Calculations on CoSe2Zn (P-4m2, No. 115) with optB88-vdW (remark: not the ground state) yield a magnetization M of 0.66 Bohr magnetons per atom.
With HSE06+D3(BJ), we obtain for HfVS4 (C2/m) a magnetization M of 0.17 Bohr magnetons per atom.